Simulation summary

At the HSE06 on r²SCAN+rVV10 geometries level, a polar o-phase (Pca21) ZrO2 (011) film with 6 layers of metal ions and vacuum on both sides (c as the polar axis, uptake of 3 H2O per surface plus transfer of 1 H⁺ from the positive to the negative surface, cell area 38 Å²) (remark: not checked against measurements) shows a surface energy (mean of both faces, relative to the crystal and free H2O at 0 K) of 0.0 J/m2, an energy relative to the bulk monoclinic (P21/c) phase and free H2O at 0 K of 49.6 meV per cation and an energy of the crystal that it was cut from relative to the bulk monoclinic (P21/c) phase of 62.7 meV per cation.
According to r²SCAN+rVV10, a free-standing rutile (P42/mnm) GeO2(100) slab with 4 cation layers (uncovered surfaces) (remark: not checked against measurements) has a surface energy (mean of both faces) of 1.5 J/m2, an energy relative to the bulk rutile (P42/mnm) phase of 580.8 meV per cation and a magnitude of the difference between its faces' vacuum levels of 0.00 eV.
At the r²SCAN+rVV10 level, a polar o-phase (Pca21) Hf0.5Zr0.5O2 (010) film with 7 layers of metal ions and vacuum on both sides (polarization along the c axis, alternating Hf/Zr layers, bare surfaces) (remark: not checked against measurements) shows a surface energy (mean of both faces) of 2.3 J/m2, an energy relative to the bulk monoclinic (P21/c) phase of 585.5 meV per cation, an energy of the crystal that it was cut from relative to the bulk monoclinic (P21/c) phase of 38.7 meV per cation and a magnitude of the difference between its faces' vacuum levels of 0.08 eV.
According to r²SCAN on r²SCAN+rVV10 geometries, an m-HfO2 (-101) slab in vacuum (P21/c, 8 cation layers) (adsorbate density 5 H2O/35 Å² on each face) (remark: the same calculation in r2SCAN+rVV10 missed its lab check) has a surface energy (mean of both faces, relative to the crystal and free H2O at 0 K) of -0.8 J/m2 and an energy change from the bare film (per H2O taken up, negative if favorable) of -1.067 eV.
At the LDA on r²SCAN+rVV10 geometries level, a free-standing rutile (P42/mnm) TiO2(100) slab with 6 cation layers (oxygen added in peroxide form, 2 O per side in a 54 Å² (2×2) cell) (remark: not checked against measurements) shows a surface energy (mean of both faces, relative to the crystal and free O2 at 0 K) of 1.1 J/m2, an energy change from the bare film (per O added as a peroxide, taking up O2, negative if favorable) of -0.038 eV and a magnitude of the difference between its faces' vacuum levels of 0.02 eV.
According to LDA on r²SCAN+rVV10 geometries, a (010)-oriented freestanding β-Ga2O3 (C2/m) film 9 cation layers thick (indexing cell: 12.2 × 3.0 × 5.8 Å, adsorbates: none) (remark: not checked against measurements) has a surface energy (mean of both faces) of 1.7 J/m2, an energy relative to the bulk β (C2/m) phase of 408.1 meV per cation and a magnitude of the difference between its faces' vacuum levels of 0.00 eV.